Zr at an Ru site in a-Ru₅₀Zr₅₀, mean of the per-site values
functional: DFT-r2SCAN
remark: not checked against measurements; a learned potential made the glass; only 1 site gave a value; sites were chosen for an easy hop of the host's atom
vacancy-mediated migration barrier into an adjacent Ru vacancy: 1.05 eV